Simulation summary

bare (110) face of tungsten, hexanethiol adsorbed, surface cell area 1.13 nm² by r2SCAN+rVV10 → shortest sulfur–tungsten distance, from the molecule to the surface 2.42 angstrom, Bader charge of the adsorbate -0.26 e